Calculated properties

formula	space group	functional	remark	energy of mixing ΔE_mix (reference states: In₂Al₃P₄As and In₂Ga₃P₄As, both in space group Imm2) [meV atom⁻¹]
ordered In₀.₄Al₀.₄Ga₀.₂P₀.₈As₀.₂	Imm2, orthorhombic	PBEsol+D3(BJ)	doubtful: it includes the strain energy of another functional's geometry	-3.501